- PbPr₆O₄(PO₄)₄ (P1̄, triclinic): DFT-HSE06 (remark: 4f levels left out) calculated least direct gap 5.53 eV
- Gd15MnO24 (C2): DFT-r2SCAN density 7.50 g/cm³, energy above competing phases 45 meV/atom, cohesive energy 6.88 eV/atom